PBEsol predicts that triclinic In10SbP3As6 (P1) has an excess enthalpy over a mechanical mixture of C2 In5P2As3 and C2 In5Sb2As3 of 5.899 meV/atom.